## (0001)-oriented wurtzite Al<sub>0.67</sub>Sc<sub>0.33</sub>N between short-circuited titanium-terminated TiN(111) electrodes, film thickness 6 cation planes, less abundant cation ordered in zigzag chains, rock-salt-structured TiN strained in-plane to match the film, atomically sharp interfaces, single-domain state
PBEsol on r2SCAN+rVV10 geometries results
remark: the same calculation in r2SCAN+rVV10 missed its lab check; the electrode is strained by up to 5.6%; the film is so thin that its interfaces distort its middle; a band edge may be pinned at the Fermi level; includes any change in the interface's bonding
change in electron Schottky barrier height on polarization reversal (P away from minus toward the electrode): -1.27 eV

## wet-chemical oxidation of the Si-H bond in a SiH(SiH<sub>3</sub>)<sub>2</sub>-H cluster representing silicon by aqueous ClO⁻, extra explicit H2O: 3, etchant: 1 mol/L, reaction type: multistep oxidation
LC-ωPBE-D3(BJ)/SMD//B3LYP-D4 results
remark: this method missed its lab check
ΔG‡ at 25 °C (maximum rise in G from the reactants or any prior minimum): 126.2 kJ mol⁻¹
common logarithm of the transition-state theory (TST) rate per bond per second in 1 molar etchant at 25 °C: -9.3

## monoclinic (P21/c) ZrO2 with Y on 3.12% of the cation sites, Sc on 3.12% of the cation sites and compensating vacancies on 1.56% of the O sites, stress-free, one quasi-random Zr30YScO63 cell
LDA results
orientationally averaged static dielectric constant, clamped cell: 19.1
lowest principal static dielectric constant at constant strain: 15.9
ε<sub>2</sub>^S (static, ε<sub>1</sub>^S ≤ ε<sub>2</sub>^S ≤ ε<sub>3</sub>^S, principal values): 19.9
largest principal static ε<sub>r</sub> at constant strain: 21.6

## the gas-phase ion-pair formation e⁻ + InMe2(NH2) → InMe(NH2)⁺ + CH3⁻ + e⁻
CCSD(T)//ωB97X-D3(BJ) results
remark: not checked against measurements
thermochemical threshold E<sub>th</sub>(0 K): 8.95 eV

## AlH<sub>3</sub> adsorbed on the Ru(0001) surface
r2SCAN+rVV10//rev-vdW-DF2 results
remark: the same calculation in rev-vdW-DF2 missed its lab check
adsorption energy E<sub>ads</sub> (negative = bound): -4.17 eV
energy of formation from Al(s) and H<sub>2</sub>(g): -2.62 eV

## vacancy on an outer site of S in free-standing monolayer TiS3
r2SCAN+rVV10 results
most stable charge state for E<sub>F</sub> at midgap: 0.00 e

## H out-diffusion at Al-terminated Al<sub>3</sub>Ta(110), 10.0 H/nm² adlayer (7/cell), weakest-bound atom, 2.15–5 Å deep → subsurface ≤ 2.15 Å deep, most stable site of each range, rest on the surface
r2SCAN+rVV10 on rescaled rev-vdW-DF2 geometries results
remark: not checked against measurements; a lower route may have been missed
overall ΔE‡ (no ZPE correction): 1.03 eV

## amorphous Si<sub>3</sub>N<sub>4</sub> surface with 4.3 NH<sub>2</sub> nm⁻² and 4.3 NH nm⁻², reaction N-H* + HfCl4 → N-HfCl3* + HCl at a full inhibitor layer of pivalic acid (bound by tBuCOOH + NH2* → C5H9O2* + NH3; 3.4 per nm²), A = 1.16 nm², P = 10 Pa
transition-state theory on ωB97M-V//r2SCAN+rVV10 results
remark: not checked against measurements; from a constrained structure, not a true saddle; its edge-sharing tetrahedra may be unusually reactive; one patch of a glass that a learned potential made; the slab has a lower form; with estimated vibrations
activation energy for reaction out of the adsorbed state from the Arrhenius equation at 250 °C: 3.12 eV
log10 of the forward rate constant from the adsorbed state (s⁻¹) at 250 °C: -19.3
base-10 logarithm of the reactive sticking coefficient, 250 °C: -32.6

## interstitial O in a non-crystalline In-Ga-Zn mixed oxide (In:Ga:Zn = 5:1:3 by moles of metal), at a site where it rests at charge 0 as a peroxide ion, with O bonded to Zn at 2.02 Å, Zn at 2.03 Å, In at 2.40 Å, and O bonded to In at 2.13 Å, In at 2.14 Å
DD-PBE0 results
remark: a learned potential made the glass; not checked against measurements, and a related check on crystals missed; a single hole may be bound too weakly; one site in one model; includes a lasting rearrangement of the glass
E<sub>CBM</sub> - E(0/-1): 0.63 eV
E<sub>CBM</sub> - E(-1/-2): 1.47 eV
E(0/-1) - E<sub>VBM</sub>: 2.17 eV
E(-1/-2) - E<sub>VBM</sub>: 1.32 eV

## a-InGaZnO (In:Ga:Zn = 1:3:6), Ga atom (bonded to 4 O; 2.92 Å from the defect) at an O vacancy (charge 0; the missing O was bonded to 1 Ga and 2 Zn; nearest metals Ga at 1.5 Å, Zn at 1.6 Å, Zn at 2.6 Å, Ga at 2.9 Å and Zn at 3.7 Å)
LAK on r2SCAN geometries results
remark: such values missed their lab check; a learned potential made the glass; includes a lasting rearrangement of the glass
gallium-71 quadrupolar coupling C_Q: 14.5 MHz

## Si(100)-(2×1), with one Cl on each dimer atom, C atom (bonded to H and 2 N) of intact adsorbed imidazole, coverage 0.85 per nm²
PBEsol ΔSCF on r2SCAN+rVV10 geometries results
remark: not checked against measurements; a bond of the surface opens; less sure, as electrons probably drifted into a level that the hole pulls down
core-level C 1s binding-energy shift (relative to C bonded to H and 2 N in gaseous imidazole): 0.65 eV

## amorphous SiO<sub>2</sub> with an amorphous Al<sub>2</sub>O<sub>3</sub> overlayer, O vacancy (charge -2; 4.4 Å into the amorphous Al2O3 from the interface; nearest its centre are Al at 1.5 Å, Al at 1.6 Å and Al at 1.7 Å) in a stack
PBEsol on HSE06 geometries results
remark: atoms' shifts narrowly missed their lab check; one small model of the interface; includes a wider rearrangement of the stack
initial-state O 1s XPS shift produced by the defect at a single atomic site 3.4 Å from its center: -1.27 eV
initial-state Al 2p XPS shift produced by the defect at a single atomic site 3.5 Å from its center: -0.56 eV
initial-state O 1s core-electron binding energy shift (ΔCEBE) induced by the defect on one atom lying 3.5 Å from its centre, the lower in value of 2 classes at that radius: -1.02 eV
initial-state ΔBE(O 1s) due to the defect (single atom, higher ΔBE of 2 site types 3.5 Å from defect center): -0.69 eV